| formula | case | method | remark | result |
|---|---|---|---|---|
| single Cl-for-O substitution in an amorphous oxide with cation composition In:Ga:Zn = 1:4:1 | site: O, original neighbors: Zn 1.96 Å, Zn 1.98 Å, Ga 2.02 Å, In 2.17 Å, Fermi level: CBM, reference states: ½Cl₂ and ½O₂ | DD-PBE0 | a learned potential made the glass; not checked against measurements; one site in one model | E_f (q = +1) 2.93 eV; E_f (q = -1) 3.12 eV |
| atomic Rh adsorbed on Rh(111) precovered with 9.9 AlF per nm² | in-plane cell area 1.01 nm² | RPBE//rev-vdW-DF2 | the same calculation in rev-vdW-DF2 missed its lab check on clean surfaces | formation energy with solid elemental Rh as reference -0.30 eV; change in E_ads with respect to the pristine surface (positive = less strongly bound) -1.66 eV |